Simulation summary

| Crystal | Symmetry | System | Functional | Remark | Result |
|---|---|---|---|---|---|
| orthorhombic MgZn$_{2}$Se$_{2}$Te | Imm2 | Au$_{\mathrm{Mg}}$ center, 1 of 5 replaced | DD-RSH-CAM | - | computed widest gap near the Fermi level 1.091 eV; computed gap between filled and empty levels 0.969 eV; net spin moment of the cell 1 μB; largest spin moment on one atom 0.213 μB |
| BaSrCrO4 | P21/m | (010) surface, 5.8 Å film | HISS | - | net moment 0.3 μB/atom |
| (11-20)-oriented trigonal BaYPd$_{2}$Ga$_{2}$ surface | P-3m1 | film thickness 9.0 Å | r2SCAN | - | work function 3.1 eV |
| orthorhombic NiBiTe | Pmn2$_{1}$ | Cu$_{\mathrm{Ni}}$ center, 1 of 8 replaced | r2SCAN | - | density of states within about 0.4 eV of the Fermi level 0.480 states/eV per atom |
| monoclinic Sr$_{6}$Sn$_{2}$O | P2$_{1}$/c | V$_{\mathrm{Sr}}^{0}$ center (site 3 of 3), calculated in a cell of 36 atoms | PBEsol+D3 | doubtful: the moment doesn't fit the electron count, so bands are partly filled on this k-mesh | net spin moment of the cell 1.591 μB; largest spin moment on one atom 0.184 μB |
| (010)-oriented orthorhombic KTlCdSnTe$_{4}$ surface | I222 | film thickness 8.4 Å | HSE06 | - | surface energy 0.1 J/m2 |
| (010)-oriented orthorhombic Ti$_{2}$Ni$_{2}$GeSi surface | Pmc2$_{1}$ | film thickness 7.0 Å | r2SCAN+rVV10 | - | surface energy 2.7 J/m2 |
| tetragonal AcZn$_{2}$VN$_{4}$ | I-42m | Zn$_{\mathrm{N}}^{0}$ center, calculated in a cell of 32 atoms | PBEsol | - | net spin moment of the cell 0.926 μB; largest spin moment on one atom 0.376 μB |
| (010)-oriented monoclinic Al$_{5}$NAs$_{4}$ surface | Cm | film thickness 7.7 Å | HSE06 | - | mean distance to the nearest neighbour 2.197 Å; distance between the film's outermost nuclei 6.541 Å; shortest distance between two atoms 1.808 Å |
| RbCuC2 | P42/mmc | - | HSE06 | - | computed widest gap near the Fermi level 3.087 eV; computed gap between filled and empty levels 3.087 eV |
| rhombohedral Cd$_{2}$Zn$_{3}$SSe$_{4}$ | R3m | Ga$_{\mathrm{Cd}}$ center (next to 3 S and 1 Se), 1 of 8 replaced | r2SCAN | doubtful | substitution energy 1.3 eV |
| (11-20)-oriented rhombohedral ordered Mg$_{0.5}$Hg$_{0.5}$I surface | R-3m | film thickness 6.1 Å | PBEsol | - | surface energy 0.1 J/m2 |
| (010)-oriented orthorhombic Ti$_{2}$VSi$_{3}$ surface | Amm2 | film thickness 3.7 Å | LDA | - | work function 4.7 eV |
| Cr3Si-type trimolybdenum silicide | - | Nb$_{\mathrm{Si}}$ center, 1 of 8 replaced | BEEF-vdW | doubtful: it includes the strain energy of another functional's geometry | substitution energy 2.1 eV |
| (10-10)-oriented trigonal Li$_{3}$LaAs$_{2}$ surface | P-3m1 | film thickness 14.9 Å | HSE06 | - | surface energy 1.1 J/m2 |
| tetragonal Ti$_{8}$Nb | I4/mmm | - | PET-OMAD-S (machine-learned potential) | doubtful: it relaxed to a cell whose proportions differ from the given one's by over 8%; without LO-TO splitting | top optical phonon 244 cm-1 |
| tetragonal HfNi$_{2}$Si$_{2}$ | I4/mmm | Bi$_{\mathrm{Ni}}$ center, 10% Bi doping | r2SCAN | - | lattice constant a 3.772 Å; lattice constant c 9.894 Å; mean distance from the doped site to its 4 nearest neighbours 2.600 Å; change in volume per atom 5.503 % |
| Zr3GaC | Cmcm | - | r2SCAN | - | density of states within about 0.4 eV of the Fermi level 0.616 states/eV per atom |
| (100)-oriented orthorhombic PdCu$_{5}$ surface | Cmmm | film thickness 3.7 Å | MEAM (force field) | - | surface energy 1.4 J/m2 |
| (110)-oriented monoclinic LaBiO$_{2}$Se surface | P2$_{1}$/m | film thickness 10.3 Å | HSE12s | - | computed band gap 2.8 eV |
| orthorhombic NiAu$_{5}$Cu$_{6}$ | Cmmm | - | HSE06 | doubtful: it includes the strain energy of another functional's geometry | energy of formation 0.0 eV/atom |
| Ag$_{2}$AlF$_{5}$ | - | (010)-oriented slab, ~14 Å thick, indexed on the ordered crystal's axes, outermost F replaced by Cl | HSE06 | - | electron affinity 5.6 eV |
| rhombohedral Si$_{7}$CGe$_{6}$ | R3 | Ga$_{\mathrm{Si}}$ center (site 2 of 3), 1 of 14 replaced | rVV10 | doubtful: it includes the strain energy of another functional's geometry | substitution energy 0.2 eV |
| monoclinic SnCl$_{2}$ (tin dichloride) | C2/m | freestanding sheet, 1 monolayer | r2SCAN | - | hole mass (harmonic mean over directions) 2.184 m_e |